## B2 MnPd, Ag-on-Mn substitution (Ag_Mn), 25% Ag-doped
v2-sregTM results
remark: not the ground state
density of states within about 0.4 eV of the Fermi energy: 0.393 states/eV per atom
degree of spin polarisation around EF: -31.89 %
total magnetization of the cell: 13.73 μ_B
largest on-site spin moment: 4.039 μ_B